First-principles data

According to BEEF-vdW, Sr2Cu2HfSe5 [C2/m] (remark: doubtful: it includes the strain energy of another functional's geometry) has a ΔE_f of -1.25 eV/atom.